DFT results

perovskite LaLuO3 ((110) film at 0% biaxial strain, space group P-1) was studied in r2SCAN+rVV10 (remark: not checked against measurements), where its Lu-site ECoN equals 6, its largest deviation of Lu from its ideal lattice site equals 0.00 angstrom and its largest deviation of O from its ideal lattice site equals 0.73 angstrom.